| formula | system | method | remark | Zr Bader charge [e] | sum of the Bader charges of the ligands [e] | outward displacement of the Zr atom [Å] | length of the shortest bond between Zr and a surface atom [Å] | number of bonds still linking the Zr atom to the surface |
|---|---|---|---|---|---|---|---|---|
| amorphous-phase ZrF4 | top Zr atom (originally bonded to 6 F) carrying 1 NH3, 1.39 nm² cell | r²SCAN+rVV10 | one site of one small amorphous model | 2.86 | 0.15 | -0.10 | 2.06 | 5 |